Computed values

[r2SCAN+rVV10] metavariscite (AlPO4·2H2O): mass per unit volume = 2.56 g/cm3, decomposition energy ΔEd (compound minus competing phases) = -13 meV atom⁻¹, cohesive energy = 4.82 eV atom⁻¹ [observed: density 2.53 g/cm³ (metavariscite, X-ray density)]
[a fit to the RPA's screening (on r2SCAN's bands)] MgAl2O(BO3)2 [R-3c]: screening parameter μ = 1.38 Å⁻¹
[PBE+D3] triclinic C2NS2Cl3 [P-1]: net magnetic moment μ = 0.0 μB/atom
[DFT (r2SCAN)] monoclinic GaAlS3 [Cc]: theoretical smallest direct gap = 2.83 eV